Simulation summary

Crystal & Method & Result \\
\hline
TiAlN$_2$ (001) [P4/mmm] [rock salt (100)] deposited on Au (100) [Fm$\bar{3}$m] & r2SCAN+rVV10 & interfacial work of separation 2.23 J m-2; shortest interfacial contact distance 2.61 Å; work function of TiAlN$_2$ minus that of Au -3.52 eV \\
Ag$_2$O (110) [Pn$\bar{3}$m] deposited on LaAlO$_3$ (110) [Pm$\bar{3}$m] & r2SCAN+rVV10 & interfacial work of separation 1.19 J m-2; shortest interfacial contact distance 2.21 Å; interfacial dipole shift -0.421 eV \\
V$_5$Si$_3$ (100) [I4/mcm] deposited on Mo (100) [Im$\bar{3}$m] & r2SCAN+rVV10 & interfacial work of separation 5.02 J m-2; shortest interfacial contact distance 2.24 Å; work function of V$_5$Si$_3$ minus that of Mo -0.307 eV \\
Mg$_3$Sb$_2$ (0001) [P$\bar{3}$m1] deposited on CrI$_3$ (0001) [R$\bar{3}$] & r2SCAN+rVV10 & interfacial work of separation 0.426 J m-2; shortest interfacial contact distance 2.88 Å; interfacial dipole shift -1.46 eV \\